DFT results

With r²SCAN, we obtain for La2Ni5Zn5 in Pmmm a reflectance trough wavelength of 480 nm and a reflectance at the dip minimum of 49 %.
Calculations on CaPdAl in Pnma with r²SCAN yield a reflectance trough wavelength of 520 nm and a reflectance at the dip minimum of 55 %.